gas-phase dissociative ionization e⁻ + GaMe2(SMe) → GaMe2 + SMe⁺ (rearranged) + 2 e⁻ by PBE0-D3(BJ)//ωB97X-D3(BJ) (remark: not checked against measurements) -> reaction threshold energy from thermochemistry at 0 K 11.52 eV
gas-phase dissociative electron attachment e⁻ + SiMe3(hfac) → SiMe2(hfac) + CH3⁻, hfac: hexafluoroacetylacetonato by r²SCAN-D4//ωB97X-D3(BJ) (remark: not checked against measurements) -> reaction threshold energy from thermochemistry at 0 K 1.32 eV
gas-phase dissociative ionization e⁻ + Si(NMe2)2 → Si(NMe2) + NMe2⁺ (rearranged) + 2 e⁻ by r²SCAN-D4//ωB97X-D3(BJ) (remark: not checked against measurements) -> reaction threshold energy from thermochemistry at 0 K 9.25 eV
gas-phase dissociative ionization e⁻ + SiF3(iPr-amd) → SiF3⁺ + iPr-amd + 2 e⁻, iPr-amd: N,N'-diisopropylacetamidinato by B2GP-PLYP-D3(BJ)//ωB97X-D3(BJ) (remark: not checked against measurements) -> reaction threshold energy from thermochemistry at 0 K 13.95 eV